First-principles data

[HSE06 ΔSCF on r2SCAN geometries] wurtzite GaN [P63mc], Zn on Ga's site next to a vacancy of N, charge +2, atom: N with 3 Ga at 1.90 to 1.94 Å and 1 Zn at 1.94 Å, 1.9 Å from the defect (remark: such values missed their lab check): N 1s binding energy shift with respect to the pristine bulk = 0.40 eV
[HSE06 ΔSCF on r2SCAN+rVV10 geometries] OH-terminated α-cristobalite SiO2(101) bearing 4.9 single Si–OH groups per square nanometer, N atom (in a molecule with no bond to the surface; bonded to 2 C and Si; accepting an H bond from O) of intact adsorbed SiH(NMe2)3, coverage = 0.61/nm2 (remark: not checked against measurements): N 1s core-level shift relative to N bonded to 2 C and Si in gas-phase SiH(NMe2)3 = 0.34 eV
[HSE06 ΔSCF on r2SCAN+rVV10 geometries] adsorbate-free Si(100) with buckled Si-Si dimers in a p(2×2) arrangement, N atom (bonded to 2 C and Si, and to Si of the surface; one of 2 alike) of intact adsorbed SiH2(NMe2)2, coverage = 0.85/nm2 (remark: not checked against measurements; partly dissociated, with a bond stretched by over 18%): core-level N 1s binding-energy shift (relative to N bonded to 2 C and Si in gaseous SiH2(NMe2)2) = 0.37 eV
[r2SCAN ΔSCF on r2SCAN+rVV10 geometries] β-Si3N4 (0001) with surface densities of 6.0 nm⁻² for NH2 and 6.0 nm⁻² for NH, N atom (in C4H12NSi; bonded to H, C and Si; accepting an H bond from N) of the adsorbed product of the step N-H* + SiH2(NHtBu)2 → N-SiH2(NHtBu)* + tBuNH2, coverage = 0.67/nm2 (remark: not checked against measurements; the product may have lower forms): core-level N 1s binding-energy shift (relative to N bonded to H, C and Si in gaseous SiH2(NHtBu)2) = -1.12 eV, initial-state part of the N 1s shift (relative to N bonded to H, C and Si in gaseous SiH2(NHtBu)2) = -0.19 eV, final-state (screening) part of the N 1s shift (relative to N bonded to H, C and Si in gaseous SiH2(NHtBu)2) = -0.93 eV
[r2SCAN ΔSCF on r2SCAN+rVV10 geometries] amorphous HfO2 bearing 6.7 OH groups per square nanometer, N atom (bonded to 2 C and Sn; one of 2 alike) of intact adsorbed Sn(NMe2)4, coverage = 0.84/nm2 (remark: not checked against measurements; one small patch, and a learned potential made the glass; at best metastable, as a reacted form is lower; a bond of the surface opens): ΔE_B(N 1s) vs. gas-phase Sn[N(CH3)2]4 (N bonded to 2 C and Sn) = -0.86 eV, initial-state contribution to ΔE_B(N 1s), referenced to the N site with one Sn and 2 C neighbors in Sn[N(CH3)2]4(g) = -0.11 eV, final-state (screening) part of the N 1s shift (relative to N bonded to 2 C and Sn in gaseous Sn(NMe2)4) = -0.75 eV
[RPBE ΔSCF on r2SCAN+rVV10 geometries] bare Ru(0001) slab, N atom (bonded to N) of intact adsorbed N2, coverage = 0.99/nm2 (remark: not checked against measurements): ΔBE(N 1s) relative to N-bonded N in N2 gas, after adding the adsorbate-free surface work function Φ = -6.27 eV
[PBEsol ΔSCF on r2SCAN+rVV10 geometries] O-terminated TiN(111) (1 ML of O on the sites of the next N layer, with H on one third of the O atoms), N atom (in NH3, which has no bond to the surface; bonded to 3 H; accepting an H bond from O) of reacted NH2 (turned into NH3 (with H from the slab, with no bond to the surface)), coverage = 1.08/nm2 (remark: not checked against measurements; an idealized termination; other products may be lower; a charge-transfer final state, so the main line may lie higher): nitrogen 1s core-electron binding energy shift (ΔCEBE) from N bonded to 3 H in gaseous NH3, after addition of the work function of the surface without adsorbate = -1.32 eV
[RPBE ΔSCF on r2SCAN+rVV10 geometries] Ir(111), with a quarter layer of O in fcc hollows (2×2), N atom (bonded to 2 C and Zr; N-C 1.37 to 1.45 Å, N-Zr 2.15 Å; one of 2 alike) of intact adsorbed ZrCp(NMe2)3, coverage 0.98 per nm² (remark: not checked against measurements): ΔE_B(N 1s) relative to N bound to 2 C and Zr in CpZr(NMe2)3 vapor, vacuum-referenced by adding the adsorbate-free surface's work function = 0.02 eV
[r2SCAN ΔSCF] wurtzite AlN [P63mc], Ge on Al's site next to a vacancy of Al, charge -2, atom: N with 3 Al at 1.79 Å, 2.1 Å from the defect (remark: such values missed their lab check): N 1s binding energy shift with respect to the pristine bulk = -2.61 eV, N 1s BE shift due to initial-state effects, relative to the perfect lattice = -2.53 eV, final-state contribution to the N 1s core-level shift relative to the perfect crystal = -0.08 eV
[r2SCAN ΔSCF] α-Al2O3 [R-3c], C on O's site next to N on O's site, charge +3, atom: N with 1 C at 1.29 Å and 3 Al at 1.93 to 2.15 Å, part of the defect (remark: such values missed their lab check): N 1s binding energy minus that of nitrogen substituting for oxygen in charge state -1 = 5.48 eV, N 1s initial-state CLS vs. N_O (q = -1) = 5.80 eV, final-state contribution to the N 1s core-level shift relative to N on the O site in charge state -1 = -0.32 eV
[RPBE ΔSCF on r2SCAN+rVV10 geometries] bare Mo(110) slab, N atom (in C6H18N3Ti; bonded to 2 C and Ti, and to Mo of the surface; one of 2 alike) of the adsorbed product of the step Ti(NMe2)4 → Ti(NMe2)3* + NMe2*, coverage = 0.89/nm2 (remark: not checked against measurements; the product may have lower forms): ΔBE(N 1s) relative to N bound to 2 C and Ti in TDMAT vapor, with the surface's pre-adsorption work function φ added = 0.24 eV
[HSE06 ΔSCF on r2SCAN geometries] IGZO [P2/m], Si_Ga-N_O pair, Ga and Zn ordered in rows, charge 0, on the O site with 2 Ga at 1.90 Å and 2 Zn at 1.99 to 2.34 Å, atom: N with 1 Si at 1.70 Å, 1 Ga at 1.93 Å and 2 Zn at 1.98 to 2.18 Å, part of the defect (remark: such values missed their lab check): N 1s binding energy minus that of nitrogen substituting for oxygen in charge state -1 = 0.81 eV